{"formula": "bare TiN(111), ending in Ti", "case": "surface Ti atom (bonded to 3 N; level with the surface's top heavy atom; one of 12 alike)", "xc": "RPBE ΔSCF on r²SCAN+rVV10 geometries", "remark": "its lab check passed, but had no case like this; its calibration, in a metal, may not carry over", "core-level Ti 2p3/2 binding energy (from the Fermi level, calibrated to one measured line) [eV]": 453.94}
{"formula": "bare (001) surface of C54-TiSi2", "case": "surface Ti atom (bonded to 8 Si, and to Cl of the adsorbate; 0.1 Å above the adsorbate-free surface's top heavy atom) beside reacted MoO2Cl2 (split into ClMoO2 (on Si and Ti) and Cl (on Ti)), coverage 0.64 per nm²", "xc": "PBEsol ΔSCF on r²SCAN+rVV10 geometries", "remark": "its lab check passed, but had no case like this; the thin slab distorts; the surface is metastable, as it has a lower form; its calibration, in a metal, may not carry over; other products may be lower", "core-level Ti 2p3/2 binding energy (from the Fermi level, calibrated to one measured line) [eV]": 454.23}